Q: What does r²SCAN-D4//ωB97X-D3(BJ) give for gaseous GaMe2(NHMe) (name: dimethyl(methylamido)gallium) (remark: not checked against measurements)?
A: The adiabatic ionisation energy is 7.70 eV.

Q: What does ωB97M-V//ωB97X-D3(BJ) give for gaseous Fe(dmbd) (name: (2,3-dimethylbutadiene)iron) (remark: not checked against measurements)?
A: The adiabatic ionisation energy is 5.92 eV.

Task: estimate the CCSD(T)//ωB97X-D3(BJ) result for gaseous GeF2Cl2 (name: dichlorodifluorogermane) (remark: not checked against measurements).
Answer: adiabatic ionisation energy 12.19 eV, vertical electron affinity (VEA) 0.26 eV, EA_adiab 1.70 eV and E(neutral) − E(anion) at the anion's equilibrium geometry 3.60 eV

Q: What does PBE0-D3(BJ)//ωB97X-D3(BJ) give for gaseous RuI2(CO) (name: carbonyldiiodoruthenium) (remark: not checked against measurements; a ground state's spin is unsure)?
A: The adiabatic ionisation energy is 8.60 eV.

Q: What does PBE0-D3(BJ)//ωB97X-D3(BJ) give for gaseous CF4 (name: carbon tetrafluoride) (remark: not checked against measurements)?
A: The first adiabatic ionization energy (cation fragmented but still loosely held together) is 14.32 eV.

Q: What does ωB97M-V//ωB97X-D3(BJ) give for gaseous Si(SiH3)Cl2 (name: dichloro(silyl)silicon)?
A: The adiabatic ionisation energy is 7.15 eV.

Task: estimate the CCSD(T)//ωB97X-D3(BJ) result for gaseous Rh(CO)2(NO) (name: dicarbonyl(nitrosyl)rhodium) (remark: not checked against measurements; a large triples correction).
Answer: adiabatic ionisation energy 8.43 eV

Q: What does CCSD(T)//ωB97X-D3(BJ) give for gaseous c-C4H2F4 (name: 3,3,4,4-tetrafluorocyclobutene) (remark: not checked against measurements)?
A: The AIE (cation rearranges) is 10.64 eV and the E(neutral) − E(anion) at the anion's equilibrium geometry is 0.70 eV.